DFT results

Task: estimate the DFT (LDA) result for GeH3BCl5AsSi [P2_1/m, No. 11] (P = 1 GPa).
Answer: V/N 20.5 Å3/atom

Q: What does DFT (r2SCAN) give for PbCd3S4 [Pm-3m, No. 221]?
A: The V/N is 21.9 Å3/atom.

Task: estimate the PET-OMat-S (machine-learned potential) result for Al2InP3 [C2/m, No. 12] (P = 1 GPa).
Answer: V/N 22.7 Å3/atom

Q: What does DFT (LDA) give for CGa4F6O [R3m, No. 160] (P = 1 GPa)?
A: The V/N is 14.6 Å3/atom.

Q: What does DFT (PBEsol) give for Zr4O2SbS [P-6m2]?
A: The V/N is 15.7 Å3/atom.

Q: What does DFT (PBEsol) give for PdCo5Fe [R3m, No. 160]?
A: The V/N is 11.3 Å3/atom.

Task: estimate the PET-OMat-S (machine-learned potential) result for In2Li2YCa [P-3m1, No. 164].
Answer: V/N 25.5 Å3/atom

Task: estimate the DFT (r2SCAN) result for CuV2Ti [P4mm, No. 99].
Answer: V/N 13.8 Å3/atom